Relaxed structures from a DFT study of B on N's site at the coherent twin boundary through the cations on (111) in HfN (Fm-3m)

They can include metastable forms and reference structures, such as a clean host or a free molecule. Learned potentials proposed many of the starting structures, and made any amorphous part.

A guest at one site (BHf126N125), relaxed in r2SCAN:
252
Lattice="9.6 0 0 -4.8 8.3139 0 0 0 36.7369" pbc="T T T"
Hf 1.606 0.927 1.236
Hf 4.8 0.937 1.237
Hf 7.994 0.927 1.236
Hf 3.211 3.689 1.237
Hf 6.389 3.689 1.237
Hf 4.8 6.459 1.236
Hf 0 3.692 1.252
Hf -1.602 6.468 1.252
Hf 1.602 6.468 1.252
N 0 1.834 2.544
N -1.607 4.615 2.522
N 1.607 4.615 2.522
N -3.212 7.397 2.544
N 0 7.399 2.522
N 3.212 7.397 2.544
N 3.187 1.84 2.552
N 6.413 1.84 2.552
N 4.8 4.633 2.552
Hf -1.595 2.793 3.837
Hf 1.595 2.793 3.837
Hf 4.8 2.771 3.827
Hf -3.179 5.536 3.837
Hf 0 5.543 3.809
Hf 3.179 5.536 3.837
Hf -1.584 8.299 3.837
Hf 1.584 8.299 3.837
Hf 0 0 3.851
N 1.617 0.934 5.147
N 7.983 0.934 5.147
N 4.8 6.446 5.147
N 4.8 0.939 5.177
N 0 3.695 5.162
N 3.214 3.687 5.177
N 6.386 3.687 5.177
N -1.6 6.466 5.162
N 1.6 6.466 5.162
Hf 0 1.828 6.507
Hf 3.192 1.843 6.478
Hf 6.408 1.843 6.478
Hf -1.595 4.622 6.456
Hf 1.595 4.622 6.456
Hf 4.8 4.628 6.478
Hf -3.217 7.4 6.507
Hf 0 7.384 6.456
Hf 3.217 7.4 6.507
N -1.613 2.806 7.732
N 1.613 2.806 7.732
N 4.8 2.771 7.719
N -3.177 5.514 7.732
N 0 5.543 7.732
N 3.177 5.514 7.732
N -1.564 8.308 7.732
N 1.564 8.308 7.732
B 0 0 7.791
Hf 4.8 0.928 9.126
Hf 1.647 0.951 9.119
Hf 7.953 0.951 9.119
Hf 0 3.706 9.122
Hf 3.204 3.693 9.126
Hf 6.396 3.693 9.126
Hf 4.8 6.413 9.119
Hf -1.591 6.461 9.122
Hf 1.591 6.461 9.122
N -1.587 2.789 10.524
N 1.587 2.789 10.524
N 4.8 2.771 10.518
N -3.178 5.545 10.524
N 0 5.543 10.513
N 3.178 5.545 10.524
N -1.591 8.293 10.524
N 1.591 8.293 10.524
N 0 0 10.55
Hf 0 1.847 11.775
Hf 3.197 1.846 11.771
Hf 6.403 1.846 11.771
Hf -1.597 4.621 11.781
Hf 1.597 4.621 11.781
Hf 4.8 4.622 11.771
Hf -3.2 7.39 11.775
Hf 0 7.386 11.781
Hf 3.2 7.39 11.775
N 1.602 0.925 13.069
N 4.8 0.928 13.068
N 7.998 0.925 13.069
N 0 3.69 13.074
N 3.203 3.693 13.068
N 6.397 3.693 13.068
N -1.604 6.469 13.074
N 1.604 6.469 13.074
N 4.8 6.464 13.069
Hf 0 0 14.396
Hf -1.6 2.773 14.4
Hf 1.6 2.773 14.4
Hf 4.8 2.771 14.401
Hf -3.199 5.542 14.4
Hf 0 5.543 14.407
Hf 3.199 5.542 14.4
Hf -1.599 8.313 14.4
Hf 1.599 8.313 14.4
N 0 1.846 15.705
N 3.2 1.847 15.701
N 6.4 1.847 15.701
N -1.602 4.618 15.706
N 1.602 4.618 15.706
N 4.8 4.619 15.701
N -3.202 7.391 15.705
N 0 7.392 15.706
N 3.202 7.391 15.705
Hf 1.602 0.925 17.001
Hf 4.8 0.925 17.001
Hf 7.998 0.925 17.001
Hf 0 3.695 17
Hf 3.201 3.695 17.001
Hf 6.399 3.695 17.001
Hf -1.6 6.466 17
Hf 1.6 6.466 17
Hf 4.8 6.463 17.001
N 0 0 18.306
N -1.598 2.772 18.309
N 1.598 2.772 18.309
N 4.8 2.771 18.31
N -3.199 5.544 18.309
N 0 5.543 18.31
N 3.199 5.544 18.309
N -1.6 8.312 18.309
N 1.6 8.312 18.309
Hf 0 1.846 19.618
Hf 3.2 1.848 19.617
Hf 6.4 1.848 19.617
Hf -1.602 4.618 19.618
Hf 1.602 4.618 19.618
Hf 4.8 4.618 19.617
Hf -3.201 7.391 19.618
Hf 0 7.392 19.618
Hf 3.201 7.391 19.618
N 1.601 0.924 20.913
N 4.8 0.925 20.915
N 7.999 0.924 20.913
N 0 3.696 20.913
N 3.201 3.695 20.915
N 6.399 3.695 20.915
N -1.599 6.466 20.913
N 1.599 6.466 20.913
N 4.8 6.466 20.913
Hf 0 0 22.219
Hf -1.598 2.771 22.219
Hf 1.598 2.771 22.219
Hf 4.8 2.771 22.218
Hf -3.199 5.544 22.219
Hf 0 5.543 22.22
Hf 3.199 5.544 22.219
Hf -1.601 8.313 22.219
Hf 1.601 8.313 22.219
N 0 1.847 23.55
N 3.201 1.848 23.547
N 6.4 1.848 23.547
N -1.601 4.618 23.548
N 1.601 4.618 23.548
N 4.8 4.618 23.547
N -3.201 7.39 23.55
N 0 7.391 23.548
N 3.201 7.39 23.55
Hf 1.601 0.924 24.838
Hf 4.8 0.924 24.838
Hf 7.999 0.924 24.838
Hf 0 3.696 24.838
Hf 3.2 3.695 24.838
Hf 6.4 3.695 24.838
Hf -1.599 6.466 24.838
Hf 1.599 6.466 24.838
Hf 4.8 6.466 24.838
N 0 0 26.101
N 3.2 0 26.1
N 6.4 0 26.1
N -1.6 2.771 26.1
N 1.6 2.771 26.1
N 4.8 2.771 26.1
N -3.2 5.543 26.1
N 0 5.543 26.099
N 3.2 5.543 26.1
Hf 0 1.847 27.49
Hf 3.2 1.847 27.49
Hf 6.4 1.847 27.49
Hf -1.6 4.619 27.49
Hf 1.6 4.619 27.49
Hf 4.8 4.619 27.49
Hf -3.2 7.39 27.49
Hf 0 7.39 27.49
Hf 3.2 7.39 27.49
N 0 0 28.884
N -1.598 2.773 28.88
N 1.598 2.773 28.88
N 4.8 2.771 28.876
N -3.198 5.543 28.88
N 0 5.543 28.874
N 3.198 5.543 28.88
N -1.599 8.312 28.88
N 1.599 8.312 28.88
Hf 1.604 0.926 30.131
Hf 4.8 0.926 30.136
Hf 7.996 0.926 30.131
Hf 0 3.7 30.14
Hf 3.202 3.694 30.136
Hf 6.398 3.694 30.136
Hf -1.596 6.464 30.14
Hf 1.596 6.464 30.14
Hf 4.8 6.462 30.131
N 0 1.837 31.426
N 3.195 1.845 31.433
N 6.405 1.845 31.433
N -1.602 4.618 31.427
N 1.602 4.618 31.427
N 4.8 4.624 31.433
N -3.209 7.395 31.426
N 0 7.392 31.427
N 3.209 7.395 31.426
Hf 0 0 32.772
Hf -1.596 2.778 32.761
Hf 1.596 2.778 32.761
Hf 4.8 2.771 32.757
Hf -3.192 5.543 32.761
Hf 0 5.543 32.76
Hf 3.192 5.543 32.761
Hf -1.596 8.307 32.761
Hf 1.596 8.307 32.761
N 1.607 0.928 34.056
N 4.8 0.932 34.064
N 7.993 0.928 34.056
N 0 3.693 34.07
N 3.207 3.691 34.064
N 6.393 3.691 34.064
N -1.601 6.467 34.07
N 1.601 6.467 34.07
N 4.8 6.458 34.056
Hf -1.603 4.617 35.35
Hf 1.603 4.617 35.35
Hf 0 7.393 35.35
Hf 0 1.837 35.357
Hf 3.196 1.845 35.364
Hf 6.404 1.845 35.364
Hf 4.8 4.624 35.364
Hf -3.209 7.395 35.357
Hf 3.209 7.395 35.357
N 0 0 36.682
N -1.594 2.779 36.666
N 1.594 2.779 36.666
N 4.8 2.771 36.652
N -3.191 5.544 36.666
N 0 5.543 36.666
N 3.191 5.544 36.666
N -1.597 8.305 36.666
N 1.597 8.305 36.666

A guest at one site (BHf126N125), relaxed in r2SCAN:
252
Lattice="9.6 0 0 -4.8 8.3139 0 0 0 36.7369" pbc="T T T"
Hf 4.816 0.915 1.235
Hf 7.984 0.915 1.235
Hf -0.001 3.713 1.235
Hf 3.201 3.713 1.235
Hf 6.4 3.695 1.226
Hf -1.585 6.457 1.235
Hf 1.6 6.466 1.208
Hf 4.785 6.457 1.235
Hf 1.6 0.924 1.25
N -0.013 1.855 2.51
N 3.213 1.855 2.51
N 1.6 4.625 2.529
N -3.2 7.375 2.51
N 0.005 7.387 2.529
N 3.195 7.387 2.529
N 6.4 1.861 2.551
N -1.612 4.612 2.551
N 4.812 4.612 2.551
Hf 0.009 0.005 3.849
Hf 3.191 0.005 3.849
Hf -1.585 2.763 3.844
Hf 1.6 2.76 3.849
Hf 4.785 2.763 3.844
Hf -3.2 5.56 3.844
Hf 0.013 5.55 3.825
Hf 3.187 5.55 3.825
Hf 1.6 8.299 3.825
B 1.6 0.924 5.16
N 4.841 0.927 5.175
N 7.959 0.927 5.175
N -0.023 3.729 5.175
N 3.223 3.729 5.175
N 6.4 3.695 5.177
N -1.582 6.429 5.175
N 4.782 6.429 5.175
N 1.6 6.466 5.186
Hf 0.015 1.839 6.476
Hf 3.185 1.839 6.476
Hf 6.4 1.85 6.504
Hf -1.603 4.617 6.504
Hf 1.6 4.606 6.469
Hf 4.803 4.617 6.504
Hf -3.2 7.408 6.476
Hf -0.011 7.397 6.469
Hf 3.211 7.397 6.469
N 4.813 2.779 7.747
N 7.988 2.779 7.747
N 0.006 5.546 7.733
N 3.194 5.546 7.733
N 6.4 5.528 7.747
N 1.6 8.307 7.733
N 1.6 2.788 7.763
N -1.586 8.306 7.763
N 4.786 8.306 7.763
Hf 1.6 0.924 9.13
Hf 4.801 0.923 9.133
Hf 7.999 0.923 9.133
Hf 0 3.696 9.133
Hf 3.2 3.696 9.133
Hf 6.4 3.695 9.147
Hf -1.599 6.466 9.133
Hf 1.6 6.466 9.128
Hf 4.799 6.466 9.133
N 3.201 -0.001 10.525
N 6.4 0.001 10.522
N 9.599 -0.001 10.525
N -1.598 2.77 10.526
N 1.6 2.773 10.525
N 4.799 2.77 10.526
N -3.2 5.544 10.526
N -0.001 5.542 10.522
N 3.201 5.542 10.522
Hf 0.002 1.846 11.781
Hf 3.198 1.846 11.781
Hf 6.4 1.846 11.782
Hf -1.599 4.62 11.782
Hf 1.6 4.619 11.777
Hf 4.799 4.62 11.782
Hf -3.2 7.392 11.781
Hf 0 7.39 11.777
Hf 3.2 7.39 11.777
N 1.6 0.924 13.076
N 4.799 0.923 13.072
N 8.001 0.923 13.072
N 0.001 3.695 13.072
N 3.199 3.695 13.072
N 6.4 3.695 13.069
N -1.6 6.467 13.072
N 1.6 6.466 13.071
N 4.8 6.467 13.072
Hf 3.201 0 14.404
Hf 6.4 -0.001 14.403
Hf 9.599 0 14.404
Hf 1.6 2.772 14.404
Hf 4.802 2.772 14.404
Hf 7.999 2.772 14.404
Hf 0 5.543 14.403
Hf 3.2 5.543 14.403
Hf 6.4 5.541 14.404
N 0.001 1.847 15.705
N 3.199 1.847 15.705
N 6.4 1.846 15.707
N -1.598 4.62 15.707
N 1.6 4.619 15.706
N 4.798 4.62 15.707
N -3.2 7.391 15.705
N 0 7.39 15.706
N 3.2 7.39 15.706
Hf 1.6 0.924 17.001
Hf 4.799 0.925 17
Hf 8.001 0.925 17
Hf -0.001 3.693 17
Hf 3.201 3.693 17
Hf 6.4 3.695 17
Hf -1.602 6.467 17
Hf 1.6 6.466 17
Hf 4.802 6.467 17
N 3.201 -0.001 18.311
N 6.4 0 18.309
N 9.599 -0.001 18.311
N -1.601 2.772 18.311
N 1.6 2.773 18.311
N 4.801 2.772 18.311
N -3.2 5.542 18.311
N 0 5.543 18.309
N 3.2 5.543 18.309
Hf 0 1.847 19.619
Hf 3.2 1.847 19.619
Hf 6.4 1.846 19.618
Hf -1.599 4.619 19.618
Hf 1.6 4.62 19.62
Hf 4.799 4.619 19.618
Hf -3.2 7.39 19.619
Hf 0.001 7.389 19.62
Hf 3.199 7.389 19.62
N 1.6 0.924 20.914
N 4.799 0.924 20.913
N 8.001 0.924 20.913
N 0 3.694 20.913
N 3.2 3.694 20.913
N 6.4 3.695 20.911
N -1.601 6.467 20.913
N 1.6 6.466 20.915
N 4.801 6.467 20.913
Hf 0 0 22.217
Hf 3.2 0 22.217
Hf 6.4 0.001 22.216
Hf -1.601 2.772 22.219
Hf 1.6 2.772 22.217
Hf 4.801 2.772 22.219
Hf -3.2 5.541 22.219
Hf -0.001 5.542 22.216
Hf 3.201 5.542 22.216
N 0.001 1.847 23.547
N 3.199 1.847 23.547
N 6.4 1.845 23.548
N -1.598 4.62 23.548
N 1.6 4.619 23.547
N 4.798 4.62 23.548
N -3.2 7.391 23.547
N 0 7.39 23.547
N 3.2 7.39 23.547
Hf 1.6 0.924 24.839
Hf 4.8 0.924 24.837
Hf 8 0.924 24.837
Hf -0.001 3.695 24.837
Hf 3.201 3.695 24.837
Hf 6.4 3.695 24.832
Hf -1.601 6.466 24.837
Hf 1.6 6.466 24.836
Hf 4.801 6.466 24.837
N 3.201 -0.001 26.097
N 6.4 0 26.098
N 9.599 -0.001 26.097
N -1.601 2.772 26.099
N 1.6 2.772 26.097
N 4.801 2.772 26.099
N -3.2 5.541 26.099
N 0 5.543 26.098
N 3.2 5.543 26.098
Hf 0.001 1.847 27.487
Hf 3.199 1.847 27.487
Hf 6.4 1.848 27.487
Hf -1.6 4.619 27.487
Hf 1.6 4.619 27.487
Hf 4.8 4.619 27.487
Hf -3.2 7.391 27.487
Hf 0 7.39 27.487
Hf 3.2 7.39 27.487
N 0.003 0.001 28.874
N 3.197 0.001 28.874
N 6.4 0 28.876
N -1.598 2.77 28.879
N 1.6 2.768 28.874
N 4.798 2.77 28.879
N -3.2 5.545 28.879
N 0 5.543 28.876
N 3.2 5.543 28.876
Hf 1.6 0.924 30.144
Hf 4.799 0.919 30.131
Hf 8.001 0.919 30.131
Hf 0.004 3.696 30.131
Hf 3.196 3.696 30.131
Hf 6.4 3.695 30.125
Hf -1.597 6.469 30.131
Hf 1.6 6.466 30.135
Hf 4.797 6.469 30.131
N -0.007 1.852 31.422
N 3.207 1.852 31.422
N 6.4 1.855 31.426
N -1.607 4.615 31.426
N 1.6 4.616 31.428
N 4.807 4.615 31.426
N -3.2 7.382 31.422
N -0.003 7.392 31.428
N 3.203 7.392 31.428
Hf 0.007 0.004 32.756
Hf 3.193 0.004 32.756
Hf -1.593 2.767 32.762
Hf 1.6 2.764 32.756
Hf 4.793 2.767 32.762
Hf 0.001 5.543 32.752
Hf 3.199 5.543 32.752
Hf -3.2 5.55 32.762
Hf 1.6 8.313 32.752
N 6.4 3.695 34.044
N 1.6 0.924 34.069
N 4.804 0.918 34.057
N 7.996 0.918 34.057
N 0.003 3.701 34.057
N 3.197 3.701 34.057
N -1.593 6.465 34.057
N 1.6 6.466 34.06
N 4.793 6.465 34.057
Hf -0.005 1.85 35.349
Hf 3.205 1.85 35.349
Hf -3.2 7.385 35.349
Hf 6.4 1.857 35.355
Hf -1.608 4.614 35.355
Hf 1.6 4.617 35.359
Hf 4.808 4.614 35.355
Hf -0.002 7.391 35.359
Hf 3.202 7.391 35.359
N 6.4 0.004 36.648
N -0.004 5.541 36.648
N 3.204 5.541 36.648
N 0.009 0.005 36.668
N 3.191 0.005 36.668
N -1.59 2.765 36.672
N 1.6 2.761 36.668
N 4.79 2.765 36.672
N -3.2 5.555 36.672

A guest at one site (BHf126N125), relaxed in r2SCAN:
252
Lattice="9.6 0 0 -4.8 8.3139 0 0 0 36.7369" pbc="T T T"
Hf 1.609 0.929 1.248
Hf 4.791 0.929 1.248
Hf 8 0.912 1.227
Hf 3.2 3.685 1.248
Hf 1.61 6.472 1.227
Hf 4.79 6.472 1.227
Hf 0.004 3.693 1.25
Hf 6.396 3.693 1.25
Hf -1.6 6.471 1.25
N -0.032 1.845 2.545
N 6.432 1.845 2.545
N -1.6 4.619 2.529
N 1.586 4.648 2.545
N 4.814 4.648 2.545
N -3.218 7.363 2.545
N 0.018 7.363 2.545
N 3.2 7.39 2.546
B 3.2 1.848 2.55
Hf 0 0 3.845
Hf 3.2 0.007 3.846
Hf 6.4 0 3.845
Hf 1.606 2.768 3.846
Hf 4.794 2.768 3.846
Hf 3.2 5.542 3.845
Hf -1.6 2.791 3.861
Hf -3.183 5.533 3.861
Hf -0.017 5.533 3.861
N 1.589 0.917 5.204
N 4.811 0.917 5.204
N 8 0.916 5.18
N -0.011 3.701 5.201
N 3.2 3.708 5.204
N 6.411 3.701 5.201
N -1.6 6.454 5.201
N 1.606 6.47 5.18
N 4.794 6.47 5.18
Hf 3.2 1.848 6.483
Hf -0.005 1.851 6.483
Hf 6.405 1.851 6.483
Hf -1.6 4.619 6.519
Hf 1.594 4.622 6.483
Hf 4.806 4.622 6.483
Hf -3.2 7.384 6.483
Hf 0 7.384 6.483
Hf 3.2 7.39 6.491
N 0.003 0.001 7.735
N 3.2 0.004 7.737
N 6.397 0.001 7.735
N 1.603 2.769 7.737
N 4.797 2.769 7.737
N 8 2.767 7.746
N 0.004 5.545 7.746
N 3.2 5.54 7.735
N 6.396 5.545 7.746
Hf 1.599 0.923 9.128
Hf 4.801 0.923 9.128
Hf 8 0.923 9.13
Hf 0.003 3.693 9.129
Hf 3.2 3.696 9.128
Hf 6.397 3.693 9.129
Hf -1.6 6.47 9.129
Hf 1.601 6.467 9.13
Hf 4.799 6.467 9.13
N 0 0 10.516
N 3.2 0 10.519
N 6.4 0 10.516
N -1.6 2.773 10.52
N 1.6 2.771 10.519
N 4.8 2.771 10.519
N -3.198 5.542 10.52
N -0.002 5.542 10.52
N 3.2 5.542 10.516
Hf -0.001 1.846 11.784
Hf 3.2 1.848 11.777
Hf 6.401 1.846 11.784
Hf -1.6 4.619 11.784
Hf 1.601 4.62 11.784
Hf 4.799 4.62 11.784
Hf -3.201 7.39 11.784
Hf 0.001 7.39 11.784
Hf 3.2 7.39 11.784
N 1.602 0.925 13.07
N 4.798 0.925 13.07
N 8 0.925 13.07
N 0 3.695 13.07
N 3.2 3.693 13.07
N 6.4 3.695 13.07
N -1.6 6.466 13.07
N 1.599 6.466 13.07
N 4.801 6.466 13.07
Hf 3.2 0 14.399
Hf -1.6 2.771 14.399
Hf 1.6 2.771 14.399
Hf 4.8 2.771 14.399
Hf -3.2 5.543 14.399
Hf 0 5.543 14.399
Hf 3.2 5.544 14.397
Hf 1.602 8.313 14.397
Hf 4.798 8.313 14.397
N 0 1.847 15.704
N 3.2 1.848 15.705
N 6.4 1.847 15.704
N -1.6 4.619 15.705
N 1.601 4.619 15.704
N 4.799 4.619 15.704
N -3.2 7.391 15.704
N 0 7.391 15.704
N 3.2 7.39 15.707
Hf 1.599 0.923 17
Hf 4.801 0.923 17
Hf 8 0.925 17
Hf 0 3.695 17
Hf 3.2 3.696 17
Hf 6.4 3.695 17
Hf -1.6 6.466 17
Hf 1.599 6.466 17
Hf 4.801 6.466 17
N -0.001 0 18.308
N 3.2 0 18.307
N 6.401 0 18.308
N -1.6 2.771 18.309
N 1.6 2.771 18.307
N 4.8 2.771 18.307
N -3.2 5.543 18.309
N 0 5.543 18.309
N 3.2 5.543 18.308
Hf 0.001 1.847 19.616
Hf 3.2 1.848 19.616
Hf 6.399 1.847 19.616
Hf -1.6 4.619 19.616
Hf 1.601 4.618 19.616
Hf 4.799 4.618 19.616
Hf -3.2 7.391 19.616
Hf 0 7.391 19.616
Hf 3.2 7.39 19.615
N 1.6 0.924 20.912
N 4.8 0.924 20.912
N 8 0.924 20.911
N 0 3.695 20.911
N 3.2 3.695 20.912
N 6.4 3.695 20.911
N -1.6 6.466 20.911
N 1.6 6.466 20.911
N 4.8 6.466 20.911
Hf 0 0 22.217
Hf 3.2 -0.001 22.216
Hf 6.4 0 22.217
Hf -1.6 2.771 22.217
Hf 1.599 2.772 22.216
Hf 4.801 2.772 22.216
Hf -3.2 5.543 22.217
Hf 0 5.543 22.217
Hf 3.2 5.543 22.217
N 0 1.848 23.545
N 3.2 1.848 23.544
N 6.4 1.848 23.545
N -1.6 4.619 23.545
N 1.6 4.618 23.545
N 4.8 4.618 23.545
N -3.2 7.39 23.545
N 0 7.39 23.545
N 3.2 7.39 23.546
Hf 1.6 0.924 24.833
Hf 4.8 0.924 24.833
Hf 8 0.924 24.834
Hf -0.001 3.695 24.834
Hf 3.2 3.695 24.833
Hf 6.401 3.695 24.834
Hf -1.6 6.466 24.834
Hf 1.6 6.466 24.834
Hf 4.8 6.466 24.834
N 0 0 26.097
N 3.2 0.001 26.096
N 6.4 0 26.097
N -1.6 2.77 26.096
N 1.601 2.771 26.096
N 4.799 2.771 26.096
N -3.201 5.543 26.096
N 0.001 5.543 26.096
N 3.2 5.543 26.097
Hf 0 1.848 27.485
Hf 3.2 1.848 27.486
Hf 6.4 1.848 27.485
Hf -1.6 4.619 27.486
Hf 1.6 4.619 27.485
Hf 4.8 4.619 27.485
Hf -3.2 7.39 27.485
Hf 0 7.39 27.485
Hf 3.2 7.39 27.487
N 0 0 28.878
N 6.4 0 28.878
N -1.6 2.774 28.873
N 1.598 2.772 28.874
N 4.802 2.772 28.874
N -3.197 5.541 28.873
N -0.003 5.541 28.873
N 3.2 5.542 28.878
N -1.6 8.311 28.874
Hf 1.604 0.926 30.127
Hf 4.796 0.926 30.127
Hf 8 0.931 30.122
Hf -0.001 3.696 30.138
Hf 3.2 3.691 30.127
Hf 6.401 3.696 30.138
Hf -1.6 6.465 30.138
Hf 1.594 6.463 30.122
Hf 4.806 6.463 30.122
N -0.004 1.838 31.422
N 3.2 1.848 31.433
N 6.404 1.838 31.422
N -1.6 4.619 31.415
N 1.606 4.626 31.422
N 4.794 4.626 31.422
N -3.21 7.392 31.422
N 0.01 7.392 31.422
N 3.2 7.39 31.422
Hf 0.006 0.003 32.764
Hf 6.394 0.003 32.764
Hf -1.6 2.783 32.753
Hf 1.593 2.775 32.752
Hf 4.807 2.775 32.752
Hf -3.19 5.537 32.753
Hf -0.01 5.537 32.753
Hf 3.2 5.536 32.764
Hf -1.6 8.306 32.752
N 8 0.93 34.042
N 1.594 6.463 34.042
N 4.806 6.463 34.042
N 1.608 0.928 34.06
N 4.792 0.928 34.06
N 0.009 3.69 34.068
N 3.2 3.686 34.06
N 6.391 3.69 34.068
N -1.6 6.477 34.068
Hf -1.6 4.619 35.346
Hf 3.2 7.39 35.323
Hf -0.011 1.838 35.352
Hf 3.2 1.848 35.358
Hf 6.411 1.838 35.352
Hf 1.603 4.634 35.352
Hf 4.797 4.634 35.352
Hf -3.214 7.385 35.352
Hf 0.014 7.385 35.352
N 1.584 2.781 36.642
N 4.816 2.781 36.642
N -1.6 8.295 36.642
N -1.6 2.78 36.672
N -3.193 5.538 36.672
N -0.007 5.538 36.672
N 3.2 5.552 36.656
N 1.608 8.309 36.656
N 4.792 8.309 36.656
